ordered Cs0.5K0.5C (No. 62) by DFT-r2SCAN => shear modulus 7.3 GPa, Young's modulus 19.5 GPa, Poisson ratio 0.34, density 2.99 g/cm³, hydrostatic bulk modulus 19.4 GPa, universal anisotropy index 0.22
Zn3Cu2 (No. 43) by DFT-r2SCAN => absorption of a small sphere in water (400 to 700 nm) 10 μm²/μm³, absorption of a small sphere in water (700 to 1350 nm) 3.4 μm²/μm³